First-principles data

Crystal; Case; Method; Remark; Result
clean Pd(111) single-crystal surface; ordered monolayer of the thiol C8H18S (R-SH → RS* + ½ H2, R = octyl), 4.36 molecules/nm², 2 per cell; r2SCAN+rVV10 on rev-vdW-DF2 geometries; "not checked against measurements; r2SCAN+rVV10's magnetism here may be an artefact"; "energy of reaction per attached molecule starting from the unfunctionalised substrate and the gas (negative if downhill) -2.34 eV; Φ_bare 5.34 eV"
HF + Sn(OH)(OSnOH) → SnF(OH) + Sn(OH)2 (in water); 1 M undissociated species in pure water, implicit solvent only; DLPNO-CCSD(T)/CBS//B3LYP-D4 plus ωB97M-V/SMD solvation; "checked against only a few measurements; the continuum hydrates HF too weakly"; free-energy change ΔG from reactants to products at 25 °C -45.9 kJ mol⁻¹